DFT results

DFT-PBEsol run on NbVW2 (Cmmm) finished: electrical resistivity at 300 K = 7.3 uOhm cm
PBEsol+SOC run on MgHfAuZn (No. 216) finished: mean atomic volume = 17.4 Å³/atom
DFT-PBEsol run on Ni2PdO4 (Cmmm) (remark: not the ground state) finished: total magnetic moment per atom = 0.45 Bohr magnetons per atom
RS-DDH run on IrRh3P4S4 (No. 146) finished: calculated E_gap = 2.01 eV
r2SCAN+SOC run on Zr2GaC (R3m) finished: mean atomic volume = 17.0 Å³/atom
PET-OMat-S (machine-learned potential) run on HfRuNiSi2 (No. 119) finished: mean atomic volume = 14.5 Å³/atom
hybrid DFT (HSE06) run on Hf2ZnNi3Al2 (No. 115) finished: heat of formation = -0.54 eV/atom
SCAN+rVV10 run on Rh2MgIn (No. 123) finished: heat of formation = -0.57 eV/atom